Simulation summary

* LiF, at 12 GPa: GLLB-SC mean electron mass 0.97 electron masses
* CaF₂ [Fm3̄m], at 4 GPa: PBE mean electron mass 0.56 electron masses
* ZnO, at 2 GPa: GLLB-SC mean electron mass 0.24 electron masses [lab value: ZnO (hexagonal, P63mc) at ambient pressure: electron mass 0.27 m_e (300 K)]
* GaAl₂P₂As [I4̄m2]: LDA (remark: doubtful) mean electron mass 0.33 electron masses
* cubic CdS [F4̄3m], -0.75% biaxial strain in the (111) plane: GLLB-SC mean electron mass 0.17 electron masses [lab value: unstrained CdS (hexagonal, P63mc): electron mass 0.21 m_e]
* LiYSe2 [R-3m]: WC mean electron mass 0.40 electron masses
* Y₂InN₃ [P3̄m1], on the lattice of Sc2InN3: PBEsol mean electron mass 0.39 electron masses
* TiSiC2 [P-4m2]: LDA (remark: doubtful: the gap is so narrow that the bands may be inverted) mean electron mass 0.45 electron masses
* AlAs, at 1 GPa: rVV10 mean electron mass 0.32 electron masses [lab value: AlAs (zincblende, F-43m) at ambient pressure: electron mass 0.35 m_e (300 K)]
* Cs₂AgSbCl₆ double perovskite: PBEsol mean electron mass 0.35 electron masses
* Li₂CP₂ [I4/mmm]: LDA (remark: doubtful) mean electron mass 0.27 electron masses
* zinc-blende CdTe [F-43m]: PBE+D4 mean electron mass 0.06 electron masses [lab value: electron mass 0.11 m_e (density-of-states)]
* ZrTiNi₂Sn₂ [P4̄m2]: PBE mean electron mass 0.66 electron masses
* KYTe₂ [R3̄m]: PBEsol mean electron mass 0.44 electron masses
* MgZnSSe [Pmm2], +2.4% biaxial strain in the (010) plane, other dimensions held: PBEsol mean electron mass 0.17 electron masses
* rock-salt SrTe [Fm3̄m], +2.4% biaxial strain in the (110) plane, other dimensions held: GLLB-SC (remark: doubtful) mean electron mass 0.38 electron masses
* MgO, -1.2% biaxial strain in the (111) plane: PBEsol mean electron mass 0.35 electron masses
* zinc-blende SiGe [F4̄3m], -0.5% biaxial strain in the (001) plane: LDA mean electron mass 0.26 electron masses
* ScInN₂ [P4̄m2]: PBEsol mean electron mass 0.27 electron masses
* wurtzite BN, +1.6% biaxial strain in the (11-20) plane, other dimensions held: PBE+D2 mean electron mass 0.43 electron masses
* T2-MgAl₂C₂, at 4 GPa: PBE mean electron mass 0.36 electron masses
* elpasolite Cs₂NaYBr₆ [Fm3̄m]: PBEsol mean electron mass 1.18 electron masses
* Al₄Sb₃As [P4̄3m]: PBEsol mean electron mass 0.17 electron masses
* Al4SbAs3 [P-43m]: revPBE+D3(BJ) mean electron mass 0.17 electron masses